Simulation summary

AgRh5Co6Al4 in Cm, No. 8 by PET-OMat-S (machine-learned potential) (remark: doubtful: the cell and its end members may not have kept one structure) => enthalpy of mixing ΔH_mix from the Pm end members Rh3Co3Al2 and Ag3Co3Al2 25.90 meV per atom